Compound, Case, Theory, Remark, "Fermi level, counted upwards from the conduction band minimum, at which the ion takes two electrons and parts into a neutral O vacancy and a distant ion (charge +1) [eV]"
F on O's site in amorphous InGaZnO4 (cooled at 270 K/ps), "at an O site originally bonded to Ga at 1.83 Å, Zn at 2.02 Å, In at 2.14 Å, In at 2.21 Å", HSE06 (relaxed in HSE06), a learned potential made the glass; not checked against measurements; one site in one model, 0.18